DFT results

chalcopyrite ZnGeP2 in I-42d, (110) surface, 7.8 Å film by GGA-PBE -> mean distance to the nearest neighbour 2.320 Å, distance between the film's outermost nuclei 6.505 Å, shortest distance between two atoms 2.243 Å
Sc2Ni2Sn in P4/mbm, (100) surface, 10.5 Å film by LDA (remark: doubtful: it includes the strain energy of another functional's geometry) -> surface energy 1.71 J/m2
HgZnSe2 in P3m1 by r²SCAN -> energy of formation -0.51 eV/atom
LaRhSi3 in I4mm, (100) surface, 4.2 Å film by optB88-vdW (remark: doubtful: it includes the strain energy of another functional's geometry) -> surface energy 1.31 J/m2
KNa$_2$Nb$_3$O$_9$ in P3m1, #156 by GGA-PBE -> density 4.342 g/cm³, mean distance to the nearest neighbour 2.041 Å, lattice constant a 5.664 Å, lattice constant c 6.990 Å, mean distance from K to its 12 nearest neighbours 2.849 Å, mean distance from Na to its 12 nearest neighbours 2.848 Å
In$_3$Sn in I4/mmm, #139 by LDA (remark: doubtful: it includes the strain energy of another functional's geometry) -> energy of mixing from In and Sn in the I4/mmm structure 8.166 meV/atom
titanium aluminide (TiAl) in Pmmm, #47 by LDA -> density of states within about 0.2 eV of the Fermi level 0.968 states/eV per atom
PtNiGeSi in P2$_1$/m, #11 by MACE-MPA-0 (machine-learned potential) -> bulk modulus 146 GPa